With HSE06 hybrid DFT, we obtain for BaLaTe2 [R-3m] (+2% biaxial strain in the (0001) plane) a volume of 38 Å³/atom. With MACE-MPA-0 (machine-learned potential), we obtain for Li2 S2 Se2 Si1 Zn1 [C2, #5] a bulk modulus of 37 GPa. With PET-OMat-S (machine-learned potential), we obtain for As1 Bi1 K2 Li4 [Pmm2, #25] a transverse speed of sound in a polycrystal of 1.980 km/s and an elastic Debye temperature of 218.1 K. With DFT (PBEsol), we obtain for Mg6 N1 Si2 [Fm3̄m, #225] a density of states within about 0.2 eV of the Fermi level of 0.426 states/eV per atom, a shear modulus (Hill average) of 43.37 GPa, a Young's modulus (Hill average) of 107.0 GPa, an elastic constant C11 of 110.5 GPa, an elastic constant C12 of 45.33 GPa and an elastic constant C44 of 52.54 GPa. With HSE06 hybrid DFT, we obtain for B3P2Sb [Imm2] a theoretical smallest direct gap of 1.458 eV. With DFT (PBEsol), we obtain for Ba1 Cd2 La1 Zn2 [P3̄m1, #164] a resistivity times mean free path, ρλ (in the basal plane) of 12.96 10⁻¹⁶ Ω m², a resistivity times mean free path, ρλ (along c) of 36.14 10⁻¹⁶ Ω m², a Poisson's ratio (Hill average) of 0.340, a longitudinal speed of sound in a polycrystal of 2.957 km/s, a transverse speed of sound in a polycrystal of 1.456 km/s and an elastic Debye temperature of 162.9 K. With HSE06 hybrid DFT, we obtain for Ba2O [P4/nmm] (remark: without LO-TO splitting) a highest zone-center phonon of 332 cm-1. Calculations on Ag2 Ca1 Se2 [P3̄m1, #164] with r2SCAN meta-GGA yield a density of 5.934 g/cm³, a mean distance to the nearest neighbour of 2.794 Å, a lattice constant a of 4.333 Å, a lattice constant c of 7.120 Å and a mean distance from the Ca site to its 6 nearest neighbours of 2.973 Å. With sX-LDA, we obtain for LiSrP [P-6m2] a theoretical smallest direct gap of 1.329 eV. Calculations on Co1 Rh2 Ta1 [P4/mmm, #123] with r2SCAN meta-GGA (remark: without LO-TO splitting) yield a highest zone-center phonon of 244 cm-1. With rVV10, we obtain for RuNiMgGa [F-43m] (on the lattice of RuNiZnGa) a magnetic moment of 0.0 μB/atom. With DFT (PBEsol), we obtain for In2Al3P3As2 [R3m] (on the lattice of In2Ga3P3As2) a theoretical smallest direct gap of 0.996 eV. With MS-B86bl, we obtain for lutetium monoxide [P6₃/mmc, #194] a theoretical band gap of 0.0 eV. Calculations on Cd4Hg2S3TeSe2 [Cm] (-1.2% biaxial strain in the (001) plane) with TPSS yield a theoretical band gap of 0.0 eV. With DFT (PBEsol), we obtain for Cl4 La4 S1 Se3 [Pm, #6] (remark: doubtful) a mean electronic relative permittivity of 7.099 and a long-wavelength refractive index (mean over directions) of 2.664. Calculations on Hf1 Nb2 Si6 [C222, #21] with MS1 yield a formation energy of -0.4 eV/atom. Calculations on Cu1 Pd1 V2 [P4/mmm, #123] with DFT-LDA yield a volume of 13 Å³/atom. With DFT (PBEsol), we obtain for Hg6 S5 Se1 [C222, #21] (remark: without LO-TO splitting) a highest zone-center phonon of 269 cm-1. Calculations on La1 Pd4 Rh2 [I4/mmm, #139] with DFT (PBEsol) yield a density of states within about 0.2 eV of the Fermi level of 0.977 states/eV per atom, a shear modulus (Hill average) of 54.07 GPa, a Young's modulus (Hill average) of 147.0 GPa, an elastic constant C11 of 225.8 GPa, an elastic constant C12 of 169.9 GPa and an elastic constant C13 of 120.8 GPa. Calculations on Sr2Cu [Pnnm] (on the lattice of Sr2Au) with vdW-DF-C09 yield a lowest optical phonon at the zone centre (negative if imaginary) of 18.23 cm⁻¹. With optB88-vdW, we obtain for Ge1 Nb1 Ru2 [Fm3̄m, #225] a density of states within about 0.2 eV of the Fermi level of 1.535 states/eV per atom and a mean Fermi velocity of 1.776 10⁵ m/s. Calculations on Cd3 Mg2 Se3 Te2 [R3m, #160] with r2SCAN meta-GGA yield a lowest optical phonon at the zone centre (negative if imaginary) of 23.00 cm⁻¹. Calculations on S4 Se2 Ti2 Zr1 [P3m1, #156] (under biaxial strain of +1% in the (0001) plane) with rVV10 yield a density of states within about 0.2 eV of the Fermi level of 0.209 states/eV per atom, an energy relative to the unstrained cell of 1.749 meV/atom and a mean in-plane stress, positive in tension of 1.301 GPa. Calculations on Ag1 Ba4 Zn1 [P4/mmm, #123] with r2SCAN meta-GGA yield a resistivity from phonons at 300 K (in the basal plane) of 72.21 μΩ cm, a resistivity from phonons at 300 K (along c) of 78.88 μΩ cm, an electron-phonon coupling constant λ of 0.617 and an electrons' mean free path at 300 K of 3.624 nm.